Be₂SiS₄ (I4̄, tetragonal) was studied in r2SCAN+rVV10, where its bulk modulus B_0 equals 73 GPa.